DFT results

crystal	symmetry	system	functional	remark	result
YFeSi(100)	P4/nmm, #129	10.0-Å-thick slab	DFT-PBEsol	-	work function 3.59 eV
MnAu5Cu	P4/mmm	-	vdW-DF-cx	doubtful	DOS spin polarization near E$_F$ -25.01 %
ordered LaIr$_2$As$_{0.5}$P$_{1.5}$	P-4m2, #115	As-site Sn (Sn$_{\mathrm{As}}$), site fraction 1/4	DFT-HSE06	doubtful: it includes the strain energy of another functional's geometry	substitution energy 1.77 eV
ZrSnPtSe$_3$Te$_3$	Cm, #8	-	rVV10	-	density 6.861 g/cm3; mean distance to the closest neighbouring atom 2.743 angstrom; cell parameter a 36.93 angstrom; b-axis lattice constant 3.975 angstrom; lattice constant c 6.874 angstrom; lattice angle β of the conventional cell 100.6 deg